First-principles data

Al2Ti3Y3C2 (P4mm), neutral vacant Al site (VAl) (8-fold site), 30-atom cell by DFT (PBE) => mean outward shift of the defect site's first shell of neighbours 0.007 Å, largest shift of a host atom 0.236 Å